DFT results

At the LAK on r²SCAN geometries level, an O atom (bonded to 2 In and 1 Ga; 3.93 Å from the defect) at interstitial H (charge +1; as a hydroxyl; nearest metals Ga at 2.4 Å, In at 2.6 Å, Zn at 2.7 Å, Zn at 2.7 Å and Ga at 2.9 Å) in amorphous InGaZnO4 (cooled at 3 K/ps) (remark: such values missed their lab check; a learned potential made the glass) shows a ¹⁷O quadrupole coupling C_Q (eQV_zz/h) of 4.79 MHz.